{"formula": "potassium in titanium at 500 K", "xc": "r²SCAN", "grain-boundary segregation free energy ΔG_seg [eV]": -0.330, "segregation energy at the most favorable site [eV]": -0.727, "ΔV per solute atom [Å3]": 12.694}
{"formula": "Nb in Ta at 900 K", "xc": "r²SCAN", "grain-boundary segregation free energy ΔG_seg [eV]": -0.180, "segregation energy at the most favorable site [eV]": -0.113, "ΔV per solute atom [Å3]": -0.047}
{"formula": "titanium in rhodium at 400 K", "xc": "r²SCAN", "grain-boundary segregation free energy ΔG_seg [eV]": -0.164, "segregation energy at the most favorable site [eV]": -0.181, "ΔV per solute atom [Å3]": 1.082}
{"formula": "Si in hcp Co at 850 K", "xc": "r²SCAN", "grain-boundary segregation free energy ΔG_seg [eV]": -0.260, "segregation energy at the most favorable site [eV]": -0.165, "ΔV per solute atom [Å3]": 0.258}
{"formula": "Co in Ir at 500 K", "xc": "r²SCAN", "grain-boundary segregation free energy ΔG_seg [eV]": -0.157, "segregation energy at the most favorable site [eV]": -0.293, "ΔV per solute atom [Å3]": -2.421}
{"formula": "platinum in palladium at 500 K", "xc": "r²SCAN", "grain-boundary segregation free energy ΔG_seg [eV]": -0.078, "segregation energy at the most favorable site [eV]": -0.102, "ΔV per solute atom [Å3]": 0.218}
{"formula": "sulfur in silver at 500 K", "xc": "r²SCAN", "grain-boundary segregation free energy ΔG_seg [eV]": -0.504, "segregation energy at the most favorable site [eV]": -0.754, "ΔV per solute atom [Å3]": 1.370}
{"formula": "copper in molybdenum at 400 K", "xc": "r²SCAN", "grain-boundary segregation free energy ΔG_seg [eV]": -1.000, "segregation energy at the most favorable site [eV]": -1.383, "ΔV per solute atom [Å3]": -3.151}
{"formula": "silicon in tungsten at 900 K", "xc": "r²SCAN", "grain-boundary segregation free energy ΔG_seg [eV]": -1.421, "segregation energy at the most favorable site [eV]": -2.235, "ΔV per solute atom [Å3]": -3.305}
{"formula": "vanadium in titanium at 600 K", "xc": "r²SCAN", "grain-boundary segregation free energy ΔG_seg [eV]": -0.305, "segregation energy at the most favorable site [eV]": -0.448, "ΔV per solute atom [Å3]": -2.338}
{"formula": "niobium in rhodium at 650 K", "xc": "r²SCAN", "grain-boundary segregation free energy ΔG_seg [eV]": -0.211, "segregation energy at the most favorable site [eV]": -0.207, "ΔV per solute atom [Å3]": 3.485}
{"formula": "Sn in W at 550 K", "xc": "r²SCAN", "grain-boundary segregation free energy ΔG_seg [eV]": -1.556, "segregation energy at the most favorable site [eV]": -1.823, "ΔV per solute atom [Å3]": 3.566}
{"formula": "gold in copper at 450 K", "xc": "r²SCAN", "grain-boundary segregation free energy ΔG_seg [eV]": -0.335, "segregation energy at the most favorable site [eV]": -0.631, "ΔV per solute atom [Å3]": 7.035}
{"formula": "C solute in hcp Co at 500 K", "xc": "r²SCAN", "grain-boundary segregation free energy ΔG_seg [eV]": -0.443, "segregation energy at the most favorable site [eV]": -0.658, "ΔV per solute atom [Å3]": 7.041}
{"formula": "iridium in ruthenium at 900 K", "xc": "r²SCAN", "grain-boundary segregation free energy ΔG_seg [eV]": -0.118, "segregation energy at the most favorable site [eV]": -0.123, "ΔV per solute atom [Å3]": 0.677}
{"formula": "H in Rh at 750 K", "xc": "r²SCAN", "grain-boundary segregation free energy ΔG_seg [eV]": -0.390, "segregation energy at the most favorable site [eV]": -0.447, "ΔV per solute atom [Å3]": 2.474}
{"formula": "lithium in cobalt at 450 K", "xc": "r²SCAN", "grain-boundary segregation free energy ΔG_seg [eV]": -0.244, "segregation energy at the most favorable site [eV]": -0.508, "ΔV per solute atom [Å3]": -0.051}
{"formula": "boron in ruthenium at 750 K", "xc": "r²SCAN", "grain-boundary segregation free energy ΔG_seg [eV]": -1.577, "segregation energy at the most favorable site [eV]": -2.111, "ΔV per solute atom [Å3]": 8.719}
{"formula": "O in Ti at 700 K", "xc": "r²SCAN", "grain-boundary segregation free energy ΔG_seg [eV]": -0.090, "segregation energy at the most favorable site [eV]": -0.083, "ΔV per solute atom [Å3]": 3.499}
{"formula": "gold in molybdenum at 750 K", "xc": "r²SCAN", "grain-boundary segregation free energy ΔG_seg [eV]": -1.237, "segregation energy at the most favorable site [eV]": -1.589, "ΔV per solute atom [Å3]": 1.527}
{"formula": "Ti in Ni at 900 K", "xc": "r²SCAN", "grain-boundary segregation free energy ΔG_seg [eV]": -0.399, "segregation energy at the most favorable site [eV]": -0.504, "ΔV per solute atom [Å3]": 3.915}
{"formula": "Si in Ru at 400 K", "xc": "r²SCAN", "grain-boundary segregation free energy ΔG_seg [eV]": -0.695, "segregation energy at the most favorable site [eV]": -1.092, "ΔV per solute atom [Å3]": -1.008}
{"formula": "aluminum in cobalt at 700 K", "xc": "r²SCAN", "grain-boundary segregation free energy ΔG_seg [eV]": -0.128, "segregation energy at the most favorable site [eV]": -0.306, "ΔV per solute atom [Å3]": 2.157}
{"formula": "molybdenum in cobalt at 400 K", "xc": "r²SCAN", "grain-boundary segregation free energy ΔG_seg [eV]": -0.400, "segregation energy at the most favorable site [eV]": -0.824, "ΔV per solute atom [Å3]": 4.617}
{"formula": "indium in aluminum at 700 K", "xc": "r²SCAN", "grain-boundary segregation free energy ΔG_seg [eV]": -0.466, "segregation energy at the most favorable site [eV]": -0.772, "ΔV per solute atom [Å3]": 9.986}
{"formula": "carbon in rhodium at 550 K", "xc": "r²SCAN", "grain-boundary segregation free energy ΔG_seg [eV]": -0.629, "segregation energy at the most favorable site [eV]": -1.012, "ΔV per solute atom [Å3]": 8.198}
{"formula": "beryllium in nickel at 500 K", "xc": "r²SCAN", "grain-boundary segregation free energy ΔG_seg [eV]": -0.383, "segregation energy at the most favorable site [eV]": -0.527, "ΔV per solute atom [Å3]": -2.739}
{"formula": "nitrogen in gold at 650 K", "xc": "r²SCAN", "grain-boundary segregation free energy ΔG_seg [eV]": -0.433, "segregation energy at the most favorable site [eV]": -0.647, "ΔV per solute atom [Å3]": 14.574}
{"formula": "platinum in gold at 850 K", "xc": "r²SCAN", "grain-boundary segregation free energy ΔG_seg [eV]": -0.097, "segregation energy at the most favorable site [eV]": -0.005, "ΔV per solute atom [Å3]": -2.632}
{"formula": "osmium in tungsten at 750 K", "xc": "r²SCAN", "grain-boundary segregation free energy ΔG_seg [eV]": -1.251, "segregation energy at the most favorable site [eV]": -1.722, "ΔV per solute atom [Å3]": -1.646}
{"formula": "Cd in hcp Co at 400 K", "xc": "r²SCAN", "grain-boundary segregation free energy ΔG_seg [eV]": -0.485, "segregation energy at the most favorable site [eV]": -0.607, "ΔV per solute atom [Å3]": 8.716}
{"formula": "Re solute in hcp Co at 500 K", "xc": "r²SCAN", "grain-boundary segregation free energy ΔG_seg [eV]": -0.150, "segregation energy at the most favorable site [eV]": -0.188, "ΔV per solute atom [Å3]": 3.653}